Simulation summary

Boltzmann equation in r2SCAN+U run on MnVO₄ (manganese vanadium oxide) (space group Pnma, no. 62), temperature: 300 finished: mean phonon Γ/ω at 300 K (r2SCAN+U BTE) = 2.21 %, proportion of κ_lat due to intermode phonon tunnelling at 300 K (Boltzmann transport, r²SCAN+U) = 8.95 %